Simulation summary

CoMn<sub>2</sub>NZn (P4/mmm, No. 123) by r2SCAN → manganese electric field gradient (V<sub>zz</sub>) -6.41 ×10²¹ V/m², asymmetry parameter η of the Mn EFG tensor 0.23, size of the Mn NMR quadrupolar coupling C<sub>Q</sub> 51.1 MHz, highest NQR transition frequency for Mn 15.2 MHz, cobalt electric field gradient (V<sub>zz</sub>) -5.73 ×10²¹ V/m², asymmetry parameter η of the Co EFG tensor 0.00
CrLi<sub>2</sub>O<sub>8</sub>Tc<sub>3</sub> (R3m, No. 160) by r2SCAN+U → shear modulus of elasticity 80.1 GPa, Young's modulus 207 GPa, transverse contraction ratio 0.29, density 5.63 g/cc, bulk modulus 165 GPa, elastic anisotropy index Aᵁ 0.40
RbBiIn2Br6 (R3) by r2SCAN+rVV10 → normalized first moment of the occupied In 5s projected density of states about the VBM -2.17 eV, 5p orbital population per In atom (occupied states) 0.8, 4p orbital population per Br atom (occupied states) 5.4, normalized first moment of the occupied Br 4p projected density of states about the VBM -2.07 eV
As<sub>2</sub>BiLa<sub>6</sub>P<sub>3</sub> (C2/m, No. 12) by r2SCAN+rVV10 → C<sub>44</sub> 67.0 GPa, C<sub>55</sub> 36.5 GPa, C<sub>66</sub> 32.9 GPa, C<sub>15</sub> 15.6 GPa, C<sub>25</sub> -8.4 GPa, C<sub>35</sub> -7.5 GPa
Pd3Au2Zn2 (C2/m) by r2SCAN → mean Pd Bader volume 15.8 Å3, mean Au Bader volume 18.7 Å3, mean Zn Bader volume 11.2 Å3
As<sub>4</sub>CoCr<sub>3</sub> (P2/m, No. 10) by r2SCAN → cobalt electric field gradient (V<sub>zz</sub>) 0.97 ×10²¹ V/m², asymmetry parameter η of the Co EFG tensor 0.88, size of the Co NMR quadrupolar coupling C<sub>Q</sub> 9.81 MHz, highest NQR transition frequency for Co 1.93 MHz
Ba<sub>8</sub>Br<sub>4</sub>NP<sub>3</sub> (R-3m, No. 166) by r2SCAN+rVV10 → phosphorus electric field gradient (V<sub>zz</sub>) 1.26 ×10²¹ V/m², asymmetry parameter η of the P EFG tensor 0.63, nitrogen electric field gradient (V<sub>zz</sub>) 0.64 ×10²¹ V/m², asymmetry parameter η of the N EFG tensor 0.00, size of the N NMR quadrupolar coupling C<sub>Q</sub> 0.318 MHz, highest NQR transition frequency for N 0.239 MHz
Lu3Ru2Pd (P4/mmm) by r2SCAN → L* 75, colour parameter a* 5, CIELAB b* 11, chroma (C*<sub>ab</sub>) 12
F<sub>6</sub>Ga<sub>2</sub>Np (P-3m1, No. 164) by r2SCAN+rVV10 → 5f orbital population per Np atom (occupied states) 3.7, normalized first moment of the occupied Np 5f projected density of states about the VBM -1.66 eV, 2p orbital population per F atom (occupied states) 5.4, normalized first moment of the occupied F 2p projected density of states about the VBM -5.46 eV
GeNbTa<sub>2</sub> (Cmcm, No. 63) by r2SCAN → optical absorption per unit volume of a small spherical particle in water between 400 and 700 nm 12 μm²/μm³, optical absorption per unit volume of a small spherical particle in water between 700 and 1350 nm 4.4 μm²/μm³
AlH<sub>6</sub>KMg (P312, No. 149) by r2SCAN → electron effective mass in the ab plane 0.67 m_e, electron effective mass along [001] 0.35 m_e
InTe<sub>2</sub> (C2/m, No. 12) by r2SCAN+rVV10 → optical absorption per unit volume of a small spherical particle in water between 400 and 700 nm 11 μm²/μm³, optical absorption per unit volume of a small spherical particle in water between 700 and 1350 nm 3.0 μm²/μm³
Ru<sub>3</sub>Sc<sub>2</sub>Sn (P-3m1, No. 164) by r2SCAN → mean Sc Bader volume 9.8 Å3, mean Ru Bader volume 20.3 Å3, mean Sn Bader volume 17.0 Å3
Ni<sub>8</sub>Sn (I4/mmm, No. 139) by r2SCAN → C<sub>11</sub> 330 GPa, C<sub>12</sub> 100 GPa, C<sub>13</sub> 158 GPa, C<sub>33</sub> 271 GPa, C<sub>44</sub> 116 GPa, C<sub>66</sub> 48.4 GPa
C<sub>12</sub>H<sub>14</sub>O<sub>4</sub>S<sub>3</sub> (P-1, No. 2) by r2SCAN+rVV10 → 2p orbital population per C atom (occupied states) 3.0, normalized first moment of the occupied C 2p projected density of states about the VBM -4.69 eV, 1s orbital population per H atom (occupied states) 0.7, normalized first moment of the occupied H 1s projected density of states about the VBM -5.27 eV, 2p orbital population per O atom (occupied states) 4.8, normalized first moment of the occupied O 2p projected density of states about the VBM -3.44 eV
Cu<sub>9</sub>Dy<sub>2</sub>Mn<sub>3</sub>P<sub>7</sub> (P-6, No. 174) by r2SCAN → mean energy of the filled phosphorus 3p states measured from the Fermi level -4.77 eV
InPt<sub>4</sub>Ti (Cmcm, No. 63) by r2SCAN → density of states at the Fermi energy 0.45 per eV per atom
FrRbSb<sub>3</sub> (Fmmm, No. 69) by r2SCAN+rVV10 → m*<sub>h</sub>,a 0.24 m_e, m<sub>h</sub>* along b 0.35 m_e, c-axis hole mass m<sub>h</sub>,c 0.89 m_e
C6H12BNO6 (C2221) by r2SCAN+rVV10 → electron effective mass along a 5.1 m_e, electron effective mass along [001] 5.3 m_e, effective electron mass in the b direction 32 m_e
Ca<sub>6</sub>FGa<sub>2</sub>N (Fm-3m, No. 225) by r2SCAN → mean atomic volume 22.8 Å3/atom
Sb<sub>2</sub>Te<sub>3</sub> (C2/m, No. 12) by r2SCAN+rVV10 → Bader partial charge averaged over Sb sites 0.56 e, Bader partial charge averaged over Te sites -0.37 e
Ag<sub>3</sub>IrY<sub>4</sub> (P4/mmm, No. 123) by r2SCAN → ΔH<sub>f</sub> -0.47 eV/atom
Mn<sub>3</sub>Te<sub>8</sub>V (R-3m, No. 166) by r2SCAN+rVV10 → compression modulus 32 GPa
C<sub>2</sub>Nb<sub>3</sub>P (P6<sub>3</sub>/mmc, No. 194) by r2SCAN → free-carrier plasma energy without interband screening 4.24 eV, minimum Drude plasma frequency over polarization directions 3.84 eV, lowest bulk plasmon energy 22.04 eV, plasmonic quality factor −ε<sub>1</sub>/ε<sub>2</sub> at 633 nm 0.15, percentage of solar radiation absorbed by an opaque slab 36 %, luminous transmittance of a 10 nm thick film 18 %
K<sub>3</sub>S<sub>8</sub>Sc<sub>3</sub>U (R-3m, No. 166) by HSE06 → calculated E<sub>gap</sub> 2.39 eV
Al<sub>4</sub>LaNiPt<sub>2</sub> (R-3m, No. 166) by r2SCAN → interband contribution to ε<sub>2</sub> at 3 eV 9.9, interband contribution to ε<sub>2</sub> at 5 eV 7.9
AuPt<sub>4</sub>Se<sub>8</sub> (F-43m, No. 216) by r2SCAN → interband contribution to ε<sub>2</sub> at 0.5 eV 5.2, interband contribution to ε<sub>2</sub> at 0.75 eV 6.0, interband contribution to ε<sub>2</sub> at 1 eV 4.8, interband contribution to ε<sub>2</sub> at 1.25 eV 9.7, interband contribution to ε<sub>2</sub> at 1.5 eV 14, interband contribution to ε<sub>2</sub> at 2 eV 12
LiMnO<sub>6</sub>Ru (C2, No. 5) by r2SCAN → electron density-of-states effective mass 8.2 m_e, CB effective density of states at 300 K 5.9e+20 cm^-3, energy separation to the next conduction band of the same spin 0.22 eV, m<sub>h</sub> 4.4 m_e, hole density-of-states effective mass 4.6 m_e, VB effective density of states at 300 K 2.5e+20 cm^-3
Ge<sub>4</sub>La<sub>2</sub>Ni<sub>3</sub>Rh (P-4m2, No. 115) by r2SCAN → mean atomic volume 17.4 Å3/atom
Ca2FeAlO5 (Pnma) by r2SCAN+U shifted to the HSE06 gap → refractive index along the a axis at 589 nm 1.91, refractive index n<sub>b</sub> at 589 nm 2.02, refractive index n<sub>c</sub> at 589 nm 1.89; vs experimental value: Ca2FeAlO5 (Ima2): refractive index = 1.98
As<sub>2</sub>Pd<sub>3</sub>Sr (C2/m, No. 12) by r2SCAN → density of states at the Fermi energy 0.47 per eV per atom
BKNa<sub>2</sub>O<sub>3</sub> (Pmmn, No. 59) by HSE06 → calculated minimum vertical gap between the valence and conduction bands 4.99 eV, calculated E<sub>g</sub>^SOC 4.68 eV